First-principles data

Calculations on alpha-PdCl₂ with r²SCAN's bands fitted to HSE06's (with spin-orbit coupling) yield an electronic band gap used (HSE06 hybrid functional, spin-orbit effects included) of 2.33 eV.
With r²SCAN's bands fitted to HSE06's (with spin-orbit coupling), we obtain for BeO [P4₂/mnm] (temperature: 300, bands: hse06, carriers: holes, doping: 19) an electronic band gap used (HSE06 hybrid functional, spin-orbit effects included) of 9.13 eV.
Calculations on NaCuO₂ [C2/m] with r²SCAN's bands fitted to HSE06's (with spin-orbit coupling) yield an electronic band gap used (HSE06 hybrid functional, spin-orbit effects included) of 2.58 eV.